Computed values

LAK on r²SCAN geometries predicts that an O atom (bonded to 2 In and 2 Ga; 3.76 Å from the defect) at an O vacancy (charge +2; the missing O was bonded to 2 In, 1 Ga and 1 Zn; nearest metals Zn at 2.2 Å, In at 2.5 Å, In at 2.6 Å, Ga at 3.0 Å and Ga at 3.3 Å) in low-density a-InGaZnO₄ (ρ = 5.53 g/cm³) (remark: such values missed their lab check; a learned potential made the glass; includes a lasting rearrangement of the glass) has a quadrupole coupling C_Q of ¹⁷O of -2.42 MHz.